Simulation summary

With rev-vdW-DF2, we obtain for MoReS3Se (space group P3m1) (at 2 GPa) a mean atomic volume of 17.8 Å^3/atom.
With DFT-LDA, we obtain for B2 CoFe (space group Pm-3m) (+1.5% biaxial strain in the (110) plane) a total magnetic moment per atom of 2.18 μB per atom. Experimentally, unstrained CoFe (CsCl type (B2), Pm-3m) has a saturation moment per atom of 2.35 μB (atomically ordered).
Calculations on Nb6Mo5Ni (space group Immm) with SevenNet-0 (machine-learned potential) yield a lowest zone-centre optic mode frequency (negative when imaginary) of 54.26 1/cm.
With DFT (PBEsol), we obtain for Hf4Rh4Sb3As (space group P-43m) a compression modulus of 160 GPa.
Calculations on YCoIn5 (space group P4/mmm) (+1.6% uniaxial strain along [001]) with PET-OMat-S (machine-learned potential) yield an energy relative to the unstrained structure of 1.513 meV/atom and a uniaxial stress σ (positive in tension) of 1.393 GPa.
With DFT-LDA, we obtain for hexagonal delafossite YCuO2 (remark: doubtful: it includes the strain energy of another functional's geometry) an enthalpy of formation of -2.61 eV atom⁻¹.
With DFT (PBEsol), we obtain for ReFeCoGe (space group F-43m) a total magnetic moment per atom of 0.87 μB per atom.
Calculations on Ag3TeO3F3 (space group R3) with HSE06 hybrid DFT (remark: doubtful: it relaxed to a cell whose proportions differ from the given one's by over 8%) yield a calculated smallest valence-to-conduction band gap at the same k-point of 1.896 eV.
Calculations on NiAs-type scandium monotelluride (space group P63/mmc) (ε_[11-20] = -0.8%, uniaxial) with MACE-MPA-0 (machine-learned potential) yield an energy relative to the unstrained structure of 0.282 meV/atom and a uniaxial stress σ (positive in tension) of -0.442 GPa.
Calculations on CuInSn (space group F-43m) with DFT-LDA yield a lowest zone-centre optic mode frequency (negative when imaginary) of 127.4 1/cm.
Calculations on Al2SSe2 (space group Cc) (+1% uniaxial strain along [001], other dimensions held) with HSE06 hybrid DFT yield a calculated bandgap energy of 3.67 eV.
With BEEF-vdW, we obtain for AgHf2N3 (space group P-3m1) (lattice parameters set to NaHf2N3 values) a calculated bandgap energy of 1.95 eV.
Calculations on Au2AgSb (space group P4/mmm) with r2SCAN meta-GGA yield a density ρ of 13.34 g/cm^3, a nearest-neighbor distance averaged over all atoms of 2.989 Å, an a-axis length of 4.354 Å, a length of lattice vector c of 4.095 Å and a ⟨dNN⟩ (Au site, 8-fold coordination) of 2.989 Å.
Calculations on CoO (space group P63mc) with DFT (PBEsol) (remark: not the ground state; doubtful) yield an a-axis length of 2.702 Å, a length of lattice vector c of 5.848 Å, a density ρ of 6.732 g/cm^3 and a nearest-neighbor distance averaged over all atoms of 1.859 Å. Experiment gives CoO (cubic, Fm-3m) a density of 6.45 g/cm³ (298 K).
With DFT-LDA, we obtain for LuCo (space group R-3m) a N(E) within ~0.2 eV of EF of 1.128 states/eV per atom, a mean Fermi speed of 3.409 10⁵ m/s, a spin polarization ratio near the Fermi energy of -27.50 % and a maximum local spin moment of 0.673 μ_B.
With DD-r2SCANH, we obtain for RbCN (space group Pmmn) a calculated bandgap energy of 9.95 eV.
With rev-vdW-DF2, we obtain for orthorhombic bismuth(III) selenide (space group Pnma) a calculated bandgap energy of 0.93 eV. When Bi2Se3 (tetradymite, R-3m) is measured, the band gap is 0.27 eV (298 K).
With DFT (PBEsol), we obtain for LiMgPtPb (space group F-43m) an a-axis length of 6.566 Å, a density ρ of 10.17 g/cm^3 and a nearest-neighbor distance averaged over all atoms of 2.843 Å.
With DFT (PBEsol), we obtain for HfSnMgN (space group Cmcm) a N(E) within ~0.2 eV of EF of 0.362 states/eV per atom.
With r2SCAN meta-GGA, we obtain for BeCu2SnS4 (space group I-42m) an a-axis length of 5.230 Å, a length of lattice vector c of 10.71 Å, a density ρ of 4.341 g/cm^3 and a nearest-neighbor distance averaged over all atoms of 2.212 Å.
With DFT (PBEsol), we obtain for CsCuBr2 (space group P4/nmm) (remark: without LO-TO splitting) a highest phonon wavenumber at q = 0 (without LO–TO splitting) of 189 1/cm.
Calculations on Bi2InS4I (space group C2/m) (-1.5% isotropic strain within the (001) plane) with r2SCAN meta-GGA yield an electron band mass of 0.37 m_0.
Calculations on Cs5AuO2Te (space group P4/mmm) (ε_[001] = +1.5%, uniaxial) with DFT (PBEsol) yield a mean atomic volume of 37.9 Å^3/atom.
With PET-OMat-S (machine-learned potential), we obtain for BaBiSeS (space group R3m) a stiffness matrix element C11 of 34.81 GPa, a stiffness matrix element C12 of 81.23 GPa, a stiffness matrix element C13 of 32.99 GPa, a stiffness matrix element C33 of 43.44 GPa and a stiffness matrix element C44 of 11.34 GPa.
Calculations on TiTaCo2Al4 (space group Pmm2) (-0.75% biaxial strain in the (010) plane) with DFT (PBEsol) yield a N(E) within ~0.2 eV of EF of 0.399 states/eV per atom, an energy relative to the unstrained structure of 1.604 meV/atom and a mean in-plane stress σ∥ (positive = tensile) of -2.374 GPa.
With TM, we obtain for Eu2MnH6 (space group P-3m1) (lattice parameters set to Eu2MgH6 values) a N(E) within ~0.2 eV of EF of 1.297 states/eV per atom, a spin polarization ratio near the Fermi energy of 90.73 % and a maximum local spin moment of 6.475 μ_B.
Calculations on HgGa2S2Se2 (space group P1) with SevenNet-l3i5 (machine-learned potential) yield a mean atomic volume of 25.4 Å^3/atom.
With PET-OMat-S (machine-learned potential), we obtain for Lu3NiGa2Zn3 (space group P-62m) (remark: without LO-TO splitting) a highest phonon wavenumber at q = 0 (without LO–TO splitting) of 194 1/cm.
Calculations on Ti3MoCo2Si3 (space group Amm2) (+2% biaxial strain in the (001) plane, other dimensions held) with HSEsol+SOC yield a N(E) within ~0.2 eV of EF of 0.387 states/eV per atom.
With PET-OMat-S (machine-learned potential), we obtain for β-manganese pyrovanadate (-0.8% isotropic strain within the (001) plane) (remark: without LO-TO splitting) a highest phonon wavenumber at q = 0 (without LO–TO splitting) of 853 1/cm.
Calculations on TaNbCo4Mo2 (space group P-4m2) (+1% isotropic strain within the (001) plane) with PET-OMat-S (machine-learned potential) yield an energy relative to the unstrained structure of 1.425 meV/atom and a mean in-plane stress σ∥ (positive = tensile) of 1.717 GPa.
With rev-vdW-DF2, we obtain for GeAsSe (space group Pnna) (+2.25% biaxial strain in (001), no Poisson relaxation) an electron band mass of 0.30 m_0.